Calculated properties

La12Co6Sn (space group Im-3) / r²SCAN / ρ: 6.70 g cm⁻³
MgRh6Ir (space group Fm-3m) / r²SCAN / reflectance (λ = 450 nm): 75 % / reflectance (λ = 550 nm): 82 % / reflectance (λ = 633 nm): 83 % / reflectance (λ = 650 nm): 83 %
Ga1 Mg2 Pt1 Sr1 (space group I4mm) / r²SCAN / interband part of Im ε(ω) at a photon energy of 3 eV: 7.2 / interband part of Im ε(ω) at a photon energy of 5 eV: 3.6
Br1 I1 Zn1 (space group Ima2) / r²SCAN+rVV10 / Vzz at the Zn nucleus: -0.81 ×10²¹ V/m² / asymmetry parameter η of the Zn EFG tensor: 0.73 / magnitude of e²qQ/h at the Zn site: 2.40 MHz / max. NQR freq. (Zn): 0.665 MHz / Vzz at the I nucleus: -39.3 ×10²¹ V/m² / asymmetry parameter η of the I EFG tensor: 0.19
Cu4 Ni15 Zn1 (space group P4/mmm) / r²SCAN / (ρλ)_max (worst transport axis): 8.97 ×10⁻¹⁶ Ω m² / spin polarization of the current: 33 %
Mg1 Rh4 Sr1 (space group F-43m) / r²SCAN / smallest rhodium–rhodium separation d_min: 2.63 Å / shortest Mg–Rh distance: 3.10 Å / shortest Sr–Rh distance: 3.10 Å
Mn4Ir2GaSi (space group P-4m2) / r²SCAN / wavelength of the reflectance dip: 560 nm / reflectance at the dip: 49 %
Al5 Cs3 Ga4 (space group I-4m2) / r²SCAN / V/N: 26.9 Å3/atom
La2MgS3 (space group P-3m1) / r²SCAN / Vzz at the La nucleus: -3.87 ×10²¹ V/m² / asymmetry parameter η of the La EFG tensor: 0.00 / magnitude of e²qQ/h at the La site: 19.3 MHz / max. NQR freq. (La): 4.13 MHz / Vzz at the Mg nucleus: 0.32 ×10²¹ V/m² / asymmetry parameter η of the Mg EFG tensor: 0.00
Nb6SnBi (space group Pm-3) / r²SCAN / plasma frequency ωp: 2.94 eV / rms band velocity at the Fermi level: 2.24 ×10⁵ m/s / ρ·λ: 15.4 ×10⁻¹⁶ Ω m²
Au1 S3 Sc1 Sn1 (space group Cmcm) / r²SCAN + spin-orbit coupling / SOC-corrected r2SCAN band gap: 0.62 eV
Cs1 F6 I1 (space group R-3) / r²SCAN / shortest I–F distance: 2.00 Å / shortest Cs–F distance: 3.12 Å